Calculated properties

Within PBEsol, hafnium replacing zirconium (HfZr) (site 3 of 3) in monoclinic Zr5Ru6Al [No. 12] (1-in-10 replacement) is found to have a substitution energy E_sub of -0.26 eV.